SrV2(PO4)2·2H2O (C2/m) | r2SCAN+U | energy above hull (E_hull) 25 meV per atom | volumetric mass density 3.66 g/cc